Computed values

* polar orthorhombic ZrO2 (space group 29) with a cation-site Sn fraction of 6.25%, epitaxial constraint: polar phase (111), biaxial strain 0%, orientation of lowest energy for this phase, 1 SQS, Zr30Sn2O64: r2SCAN+rVV10 effective coordination number of Sn 6.4, mean bond length of Sn 2.113 Å, effective coordination number of Zr 6.7, mean bond length of Zr 2.145 Å, effective coordination number of O 3.4, mean bond length of O 2.142 Å